Calculated properties

Q: What does DFT-r2SCAN give for rhombohedral Ag4LaMgZn2 [R-3m]?
A: The lanthanum 5d occupation number per atom is 2.4, the band center ε_5d − EF of occupied La states is -1.78 eV, the lanthanum 4f occupation number per atom is 0.1, the band center ε_4f − EF of occupied La states is -1.82 eV, the silver 4d occupation number per atom is 9.8 and the band center ε_4d − EF of occupied Ag states is -5.25 eV.

Task: estimate the DFT-r2SCAN result for Rh7SnBi2Te2 [C2/m].
Answer: imaginary part of the interband dielectric function at 0.5 eV 54, imaginary part of the interband dielectric function at 0.75 eV 46, imaginary part of the interband dielectric function at 1 eV 39, imaginary part of the interband dielectric function at 1.25 eV 33, imaginary part of the interband dielectric function at 1.5 eV 35 and imaginary part of the interband dielectric function at 2 eV 26